DFT results

RPBE//r²SCAN+rVV10 gives the ligand transfer F* + Sn(acac)2 → acac* + SnF(acac), which hands acac to a top Al atom (originally bonded to 5 F) on α-AlF3(01-12) (CN = 5 site) (surface area of 1.92 nm² per cell) (remark: not checked against measurements) an energy of the deepest well located, relative to the separated reactants of -1.80 eV and a reaction energy from the most strongly bound state found to the separated products of 0.93 eV.
HISS gives O vacancy near the amorphous Y2O3/amorphous SiO2 interface (2-coordinated site (all Si) in amorphous SiO2, 5.6 Å away from interface 1) (remark: one site in one model; a metastable level in HSE06; includes a wider rearrangement of the stack; an unsure charge correction; the same calculation in HSE06 missed its lab check) a +2/+1 CTL referenced to the VBM of amorphous Y2O3 of 3.10 eV.